Simulation summary

MgO (space group Fm-3m), Al on Mg's site next to interstitial H, charge +1, spin 1/2, about Cs symmetry, nucleus: Mg with 1 H at 1.91 Å and 6 O at 2.08 to 2.18 Å, 1.91 Å from the atom with the most spin | DFT-HSE06 (remark: this charge is never the stable one; the isotropic part lacks core polarization) | ²⁵Mg Fermi contact term a_iso 3.33 MHz | b(²⁵Mg) = (A∥ − a)/2 -0.49 MHz
wurtzite GaN (space group P63mc), Fe on Ga's site next to Mg on Ga's site, charge 0, spin 2, about Cs symmetry, nucleus: Mg with 4 N at 2.02 to 2.14 Å, part of the defect, 3.15 Å from the atom with the most spin | DFT-HSE06 (remark: the isotropic part lacks core polarization) | ²⁵Mg Fermi contact term a_iso -0.92 MHz | b(²⁵Mg) = (A∥ − a)/2 -0.13 MHz
c-BN, Mg at the B position neighboring C at the B position (MgB–CB), charge -1, spin 1/2, about C1 symmetry, nucleus: Mg with 4 N at 1.82 to 1.84 Å, part of the defect, 2.61 Å from the atom with the most spin | DD-PBE0 on HSE06 geometries (remark: this charge is never the stable one; the isotropic part lacks core polarization) | ²⁵Mg Fermi contact term a_iso -1.29 MHz | b(²⁵Mg) = (A∥ − a)/2 -0.32 MHz
C (space group Fd-3m), Mg on C's site next to interstitial C, charge -1, spin 1/2, about Cs symmetry, nucleus: Mg with 11 C at 1.88 to 2.58 Å, part of the defect, 3.57 Å from the atom with the most spin | PBEsol on HSE06 geometries (remark: the isotropic part lacks core polarization) | ²⁵Mg Fermi contact term a_iso -0.19 MHz | b(²⁵Mg) = (A∥ − a)/2 0.12 MHz
4H-SiC, Mg at the Si position neighboring Be at the Si position (MgSi–BeSi), 4H polytype, charge 0, spin 1, on the hexagonal site of Si and the hexagonal site of Si, about C1 symmetry, nucleus: Mg with 4 C at 2.13 to 2.16 Å, part of the defect, 2.13 Å from the atom with the most spin | PBEsol on HSE06 geometries (remark: may be spin-contaminated; the isotropic part lacks core polarization) | ²⁵Mg Fermi contact term a_iso 3.68 MHz | b(²⁵Mg) = (A∥ − a)/2 1.04 MHz
2H-AlN, Zn at the Al position neighboring Mg at the Al position (ZnAl–MgAl), charge +1, spin 3/2, about C1 symmetry, nucleus: Mg with 4 N at 1.98 to 2.25 Å, part of the defect, 2.25 Å from the atom with the most spin | PBEsol on HSE06 geometries (remark: the ground state is unsure; the isotropic part lacks core polarization) | ²⁵Mg Fermi contact term a_iso 2.41 MHz | b(²⁵Mg) = (A∥ − a)/2 -0.46 MHz
bixbyite In2O3 (space group Ia-3), Mg at the In position neighboring Hf at the In position (MgIn–HfIn), charge +1, spin 1/2, on the In site with 6 O at a mean 2.18 Å and the In site with 6 O at a mean 2.19 Å, about C1 symmetry, nucleus: Mg with 6 O at 2.12 to 2.20 Å, part of the defect, 2.18 Å from the atom with the most spin | r2SCAN on HSE06 geometries (remark: the isotropic part lacks core polarization) | ²⁵Mg Fermi contact term a_iso 1.91 MHz | b(²⁵Mg) = (A∥ − a)/2 -0.17 MHz
theta-Al2O3, Si at the Al position neighboring Mg at the Al position (SiAl–MgAl), charge -1, spin 1/2, on the Al site with 4 O at a mean 1.77 Å and the Al site with 6 O at a mean 1.93 Å, about C1 symmetry, nucleus: Mg with 6 O at 2.00 to 2.13 Å, part of the defect, 3.36 Å from the atom with the most spin | PBEsol on HSE06 geometries (remark: this charge is never the stable one; the isotropic part lacks core polarization) | ²⁵Mg Fermi contact term a_iso -0.40 MHz | b(²⁵Mg) = (A∥ − a)/2 -0.05 MHz
zinc-blende GaP (space group F-43m), Mg on Ga's site next to a vacancy of P, charge -3, spin 1/2, about Cs symmetry, nucleus: Mg with 3 P at 2.59 to 2.64 Å and 3 Ga at 2.80 to 2.95 Å, part of the defect, 2.94 Å from the atom with the most spin | r2SCAN on HSE06 geometries (remark: the isotropic part lacks core polarization) | ²⁵Mg Fermi contact term a_iso 1.36 MHz | b(²⁵Mg) = (A∥ − a)/2 -0.68 MHz
polar orthorhombic HfO2 (space group Pca2_1), Sc at the Hf position neighboring Mg at the Hf position (ScHf–MgHf), charge 0, spin 1/2, about C1 symmetry, nucleus: Mg with 7 O at 1.98 to 2.43 Å, part of the defect, 2.43 Å from the atom with the most spin | DD-PBE0 on HSE06 geometries (remark: a lower, rearranged state exists; the electron may be partly the host's own; the isotropic part lacks core polarization) | ²⁵Mg Fermi contact term a_iso 0.92 MHz | b(²⁵Mg) = (A∥ − a)/2 -0.24 MHz